Simulation summary

Task: estimate the r²SCAN result for Li2InAlSe4 in I-4.
Answer: m_e* 0.30 m_0

Task: estimate the r²SCAN result for SrGeS2 in Pm.
Answer: m_e* 0.44 m_0